Computed values

1. monoclinic HgCd₅S₆ (space group Cm): PBE0@PBE calculated band gap 2.42 eV